r2SCAN meta-GGA run on Ni3Ga3Sn4 in Im-3m finished: ΔH_f = -0.02 eV per atom
DFT (PBEsol) run on V12Cu3Ga4AlN4 in R3, (12-32) surface finished: specific surface energy = 2.75 J m⁻²
r2SCAN+U run on SrTi₃O₄ in Ccc2 finished: crystallographic density D_x = 4.68 g cm⁻³, signed distance to the hull of all other phases (positive above) = 228 meV/atom
LAK run on ZnSi₃P₂ in I4̄m2 finished: crystallographic density D_x = 2.95 g cm⁻³, signed distance to the hull of all other phases (positive above) = 58 meV/atom
r2SCAN meta-GGA run on PdSc₂O₄ in P1̄ finished: computed direct gap E_g^dir = 1.64 eV
r2SCAN meta-GGA run on ZnZrO₃ in P2₁ finished: crystallographic density D_x = 5.79 g cm⁻³, signed distance to the hull of all other phases (positive above) = 45 meV/atom, energy of cohesion = 5.99 eV per atom
HSE06 hybrid DFT run on Mg₇Zn₂Fe₂₁O₃₉N in Cm finished: computed E_gap = 2.12 eV
r2SCAN meta-GGA run on NiZrN₂ in C2/m finished: ΔH_f = -0.87 eV per atom
r2SCAN meta-GGA run on In₈C in P3̄m1 finished: cell volume per atom = 24.6 Å³ per atom
r2SCAN meta-GGA run on (100)-oriented Rb₂LaF₅ surface in Pnma finished: specific surface energy = 0.32 J m⁻²
r2SCAN meta-GGA run on KCuTe in P6₃/mmc finished: total magnetic moment per atom = 0.00 μ_B/atom
r2SCAN meta-GGA run on (110)-oriented Ta₃W surface in P4/mmm finished: specific surface energy = 2.77 J m⁻²
r2SCAN meta-GGA run on SrIr₂O₅ in P4bm finished: maximum magnetic moment on an individual atom = 0.62 μ_B, saturation magnetization = 0.18 T, absolute spin polarisation at the Fermi level = 34 %, energetic preference for ferromagnetism over the lowest-lying alternative ordering = -9 meV per magnetic atom
r2SCAN meta-GGA run on KBaSr₄Ti₄V₂N₁₂ in P4mm finished: cell volume per atom = 14.6 Å³ per atom
r2SCAN meta-GGA run on SrTh₂H₆ in Immm finished: cell volume per atom = 14.2 Å³ per atom
r2SCAN+rVV10 run on HfMoTe₅ in Pmn2₁, NSP calculation finished: crystallographic density D_x = 7.69 g cm⁻³, energy of cohesion = 4.12 eV per atom, electronic density of states at the Fermi level N(E_F) = 0.219 per eV per atom